## Zr₃PdNiCuAl₃ (P6̄), neutral Pd-on-Al antisite, 27-atom supercell
DFT (PBEsol) results
DOS near E_F (about ±0.4 eV): 0.715 states/eV per atom

## Ca₃Mg₂Al₇ (C2/m)
HSE03 results
DOS near E_F (about ±0.4 eV): 0.368 states/eV per atom